Simulation summary

According to r2SCAN, the N-Sr pair (N_{O}–Sr_{Zr}) in baddeleyite (ZrO2) (charge state +3, at the O site coordinated by 3 Zr at 2.05–2.16 Å) (remark: such values missed their lab check, which had only other elements) has an initial-state Zr 3d binding-energy shift from the perfect crystal (one atom 2.7 Å from the defect's centre) of 0.70 eV, an initial-state Zr 3d binding-energy shift from the perfect crystal (one atom 3.6 Å from the defect's centre) of 0.65 eV and an initial-state Zr 3d binding-energy shift from the perfect crystal (one atom 3.7 Å from the defect's centre) of 0.55 eV.